First-principles data

When tetragonal FeNi₃(100) (P4/nmm, no. 129) (3.7 Å thick layer) is calculated with SOGGA, the electron work function is 4.38 eV.